Simulation summary

With SevenNet-0 (machine-learned potential), we obtain for the (110) surface of TaMoCo2 (space group Pmmm) (6.5 Å film) a surface energy γ of 1.94 J/m^2.